DFT results

Crystal	System	Theory	Result
(Ba, Nb) co-doped monoclinic HfO₂ (P21/c) with 6.25% Ba and 12.5% Nb on the cation sites	zero stress, one Hf₂₆Nb₄Ba₂O₆₄ special quasirandom structure (SQS)	r2SCAN+rVV10	average Bader charge per Nb atom 2.86 e; average Bader charge per Hf atom 2.72 e; average Bader charge per Ba atom 1.54 e; average Bader charge per O atom -1.33 e
Sr,Nb-codoped polar orthorhombic ZrO₂ (Pca2₁) with 3.12% Sr and 6.25% Nb on the cation sites	zero stress, one Zr₂₉Nb₂SrO₆₄ special quasirandom structure (SQS)	r2SCAN+rVV10	average Bader charge per Nb atom 2.88 e; average Bader charge per Zr atom 2.69 e; average Bader charge per Sr atom 1.59 e; average Bader charge per O atom -1.33 e